Calculated properties

[LAK on r2SCAN geometries] low-density a-InGaZnO4 model with ρ = 4.75 g·cm⁻³, Ga atom (bonded to 4 O; 2.38 Å from the defect) at interstitial H (charge -1; as a hydroxyl; nearest metals Ga at 2.4 Å, In at 2.5 Å, Zn at 2.7 Å, In at 2.9 Å and In at 3.0 Å) (remark: such values missed their lab check; a learned potential made the glass; metals trap two of the electrons, and in HSE06 such forms are almost never as stable as charge +1; the sign means little, as η is near 1): ⁷¹Ga quadrupolar coupling constant C_Q = 19.7 MHz